Simulation summary

compound, symmetry, case, method, result
FeBN2, "P-6m2, hexagonal", -, rVV10, min. optical phonon freq. at Γ (imag. as negative) -430.6 1/cm
HfVS4, -, nanosheet, PBEsol, mean distance to the closest neighbouring atom 2.407 Å; separation of the outermost nuclei along the surface normal 2.971 Å; cell parameter a 3.400 Å; cell parameter along the b axis 5.904 Å; mean distance between the sulfur site and the 3 closest atoms 2.445 Å